* MgAgHgSn (F-43m, no. 216): PET-OMAD-S (machine-learned potential) (remark: without LO-TO splitting) maximum zone-center phonon frequency (no LO-TO splitting) 153 cm-1
* ordered Sn0.125Si0.375Ge0.5 (Pmm2, no. 25): DFT (r2SCAN) calculated bandgap energy 0.49 eV
* GaAlAs2 (Cm), +0.8% biaxial strain in the (100) plane: PET-MAD-S 1.6 (machine-learned potential) energy difference ΔE with respect to the unstrained lattice 1.458 meV atom⁻¹, ⟨σ_∥⟩ (tension positive) 1.246 GPa
* GaAl2 (I4/mmm, no. 139), under 4 GPa: DFT (PBEsol) calculated bandgap energy 0.00 eV
* HfSnGe2O8 (Cmm2, no. 35): SevenNet-l3i5 (machine-learned potential) ΔE_f -2.04 eV per atom
* GaScAl2O6 (R3, no. 146): DFT (PBEsol) calculated minimum direct band gap 4.400 eV
* W2MoO9 (Cmmm): DFT (PBEsol) G_VRH 113.1 GPa, VRH Young's modulus 280.6 GPa
* ordered AlP0.2As0.8 (I-4, no. 82), -1.5% (001) biaxial strain: DFT (PBEsol) energy difference ΔE with respect to the unstrained lattice 3.667 meV atom⁻¹, ⟨σ_∥⟩ (tension positive) -1.743 GPa
* Tm2MnSi3 (P63/mmc, no. 194): DFT (PBE) mean atomic volume 18.2 Å³ per atom
* ordered PbGeSe1.5Te1.5 (Cm, no. 8): DFT-LDA N(E) within ~0.2 eV of E_F 0.500 states/eV per atom
* ordered In0.25Ga0.25Al0.5Sb (Pmm2, no. 25): DFT (PBE) (remark: without LO-TO splitting) maximum zone-center phonon frequency (no LO-TO splitting) 311 cm-1
* CaPbTi2O6 (Pmm2, no. 25), -2.25% uniaxial strain parallel to [010]: DFT (PBEsol) maximum first-shell O–neighbour separation r_max 1.974 Å, mean transverse strain ε_trans 1.426 %
* NbRu (R-3m, no. 166): DFT (PBE) N(E) within ~0.2 eV of E_F 1.250 states/eV per atom, mean carrier speed at the Fermi energy 4.290 10⁵ m/s
* DyFe2CoGa2 (P6/mmm, no. 191): DFT (PBE) mean atomic volume 15.4 Å³ per atom
* CoNiCu2 (P3m1): EAM (force field) elastic constant C44 45.16 GPa
* HfSnO4 (Cmmm), at 2.5 GPa: DFT (PBEsol) min. optical phonon freq. at Γ (imag. as negative) 111.0 cm-1, ε_∞ (isotropic average) 4.495
* SiO2 (Fd-3m), +2.4% uniaxial strain along [111], other dimensions held: non-SCC DFTB (tight binding) energy difference ΔE with respect to the unstrained lattice 7.826 meV atom⁻¹, uniaxial normal stress (compression negative) 6.364 GPa
* Na2TiF6 (P-3m1, no. 164): GW (G₀W₀@PBE) calculated bandgap energy 8.83 eV
* Zr2NbN3 (Immm), +2.4% biaxial strain in the (001) plane, other dimensions held: PET-MAD-S 1.6 (machine-learned potential) energy difference ΔE with respect to the unstrained lattice 20.49 meV atom⁻¹, ⟨σ_∥⟩ (tension positive) 11.16 GPa
* Al2In2BiAs2Sb (Pmm2, no. 25), ε = -3% along [010], all other strain components zero: PBE+D3 energy difference ΔE with respect to the unstrained lattice 7.882 meV atom⁻¹, uniaxial normal stress (compression negative) -2.704 GPa
* marcasite FeS2: GW (G₀W₀@PBE) calculated minimum direct band gap 1.272 eV
* Hf (Fm-3m): PW91 N(E) within ~0.2 eV of E_F 1.304 states/eV per atom, mean carrier speed at the Fermi energy 4.870 10⁵ m/s
* AgBS2 (I-42d, no. 122): PET-OMat-S+D3(BJ) (machine-learned potential) elastic constant C11 144.0 GPa, elastic constant C12 92.87 GPa, elastic constant C13 83.50 GPa, elastic constant C33 110.4 GPa, elastic constant C44 -187.5 GPa
* Mn2CoNiP2 (Pmn21, no. 31): DFT-LDA mean atomic volume 10.6 Å³ per atom